Calculations on Sc6CdGaC2 (space group Fm-3m) with DFT (r2SCAN) yield a modulus of rigidity (G) of 72 GPa and an E of 176 GPa.
Calculations on Zn4SbSe2Br (space group I-42m) with DFT (r2SCAN) yield a modulus of rigidity (G) of 21 GPa and an E of 54 GPa.